First-principles data

At the DFT (r2SCAN) level, Y3LuC3 (space group Cc) shows a mean electron mass of 0.23 electron masses.
At the DFT (LDA) level, InSbF6 (space group C2/m) (under uniaxial strain of +3% in the [100] direction, other dimensions fixed) shows a mean electron mass of 0.47 electron masses.
At the DFT-PBEsol level, Rh4Sb4SeS3 (space group R3) (remark: doubtful) shows a mean electron mass of 1.32 electron masses.
At the MGGAC level, Be4CdTe5 (space group I-4m2) (remark: doubtful) shows a mean electron mass of 0.40 electron masses.
According to DFT (LDA), RbKCu2C4 (space group P-4m2) (pressure: 6 GPa) has a mean electron mass of 0.27 electron masses.
According to DFT (r2SCAN), BaSr2Ti3O9 (space group P-3m1) (+1.6% isotropic strain within the (0001) plane) has a mean electron mass of 0.63 electron masses.
At the rev-vdW-DF2 level, GeAsSe (space group Pnna) shows a mean electron mass of 0.33 electron masses.
According to DFT-PBEsol, InGa3Al3As7 (space group R3m) (-2.25% biaxial strain in the (0001) plane, other dimensions held) has a mean electron mass of 0.06 electron masses.
According to r2SCAN+D3(BJ), C9H5N (space group P-1) (remark: doubtful) has a mean electron mass of 2.09 electron masses.
At the hybrid DFT (HSE06) level, CsAgGeF6 (space group P312) shows a mean electron mass of 0.62 electron masses.
According to DFT (r2SCAN), LiLuCl4 (space group I41/a) (+1.2% isotropic strain within the (100) plane) has a mean electron mass of 6.80 electron masses.
According to DFT-PBEsol, magnesium metagermanate (space group R3) (R3 ordering, 88% unlike pairs) has a mean electron mass of 0.31 electron masses.